| compound | theory | remark | result |
|---|---|---|---|
| Pca21 Bi2MoO6(100) on P21/c La2Si2O7(011) | r²SCAN+rVV10 with HSE06 band edges | - | valence-band edge of Bi2MoO6 above that of La2Si2O7 0.211 eV; conduction-band edge of Bi2MoO6 above that of La2Si2O7 -3.69 eV |
| BeTe(110)/ZnO(11-20) interface | r²SCAN+rVV10 with HSE06 band edges | - | valence-band edge of BeTe above that of ZnO 2.28 eV; conduction-band edge of BeTe above that of ZnO 2.14 eV |
| HoHg(100) on top of MgCu2(100) | r²SCAN+rVV10 | - | ideal work of separation 2.65 J m⁻²; shortest distance across the interface 2.58 angstrom; work function difference (HoHg minus MgCu2) -0.889 eV |
| film of PdSi(101) on PbTe(100) | r²SCAN+rVV10 with HSE06 band edges | this method failed a lab check: a barrier's change between two metals on one substrate | hole injection barrier 0.561 eV |
| I4/mmm TiAl3(112) on Fm-3m SrO(100) | r²SCAN+rVV10 with HSE06 band edges | this method failed a lab check: a barrier's change between two metals on one substrate | electron injection barrier 0.725 eV; hole injection barrier 4.05 eV |
| Mg2NF(001) on top of hexagonal MoTe2(0001) | r²SCAN+rVV10 | - | ideal work of separation 0.455 J m⁻²; shortest distance across the interface 3.04 angstrom; interface dipole -0.113 eV |
| Fm-3m Al(100) on P4/nmm BaHfN2(001), fit 2 | r²SCAN+rVV10 with HSE06 band edges | this method failed a lab check: a barrier's change between two metals on one substrate | electron injection barrier 1.80 eV; hole injection barrier 0.344 eV |
| P-3m1 SrMg2N2(0001) on R-3 MgPSe3(0001) | r²SCAN+rVV10 | - | ideal work of separation 0.471 J m⁻²; shortest distance across the interface 2.85 angstrom; interface dipole -0.430 eV |